KTlCu2Cl4 in I222, (010) surface, 11.0 Å film by hybrid DFT (HSE06) => calculated E<sub>g</sub> 4.17 eV
Tl<sub>2</sub>ReBr<sub>6</sub> in C2/m, atomically thin sheet, 1-layer slab by HSEsol (remark: not the ground state) => calculated E<sub>g</sub> 2.31 eV
Sr<sub>2</sub>La<sub>4</sub>Sn<sub>3</sub>O<sub>2</sub> in I4/mmm, (101) surface, thickness t = 4.8 Å by DFT (PBEsol) => calculated E<sub>g</sub> 0.00 eV
KPF<sub>6</sub> (potassium hexafluorophosphate) in R-3, (11-20) surface, thickness t = 3.7 Å by hybrid DFT (HSE06) => calculated E<sub>g</sub> 9.34 eV
Sc2S in P63/mmc, (10-10) surface, 14.8 Å film by hybrid DFT (HSE06) => calculated E<sub>g</sub> 0.00 eV
Co<sub>4</sub>Pt in I4/m, (110) surface, thickness t = 12.0 Å by hybrid DFT (HSE06) => calculated E<sub>g</sub> 0.00 eV
TaNbCo3Al3 in P4mm by DFT (r2SCAN) => calculated E<sub>g</sub> 0.00 eV
ordered Ge<sub>0.75</sub>Si<sub>0.25</sub> in P2<sub>1</sub>/m, (100) surface, H-terminated 13.7 Å slab by DFT (r2SCAN) => calculated E<sub>g</sub> 0.91 eV
Mg3H4Si2O9 in P31m, sheet, 1 layer by rVV10 => calculated E<sub>g</sub> 3.33 eV
In6Ga2Bi in C2/m, (010) surface, 7.0 Å film by DFT (r2SCAN) => calculated E<sub>g</sub> 0.00 eV
Zr<sub>2</sub>NbBi in P4/mmm, (110) surface, thickness t = 12.9 Å by HSE03 => calculated E<sub>g</sub> 0.00 eV
Sc<sub>2</sub>Zr<sub>2</sub>O<sub>7</sub> in C2/m by HSE12 => calculated E<sub>g</sub> 6.50 eV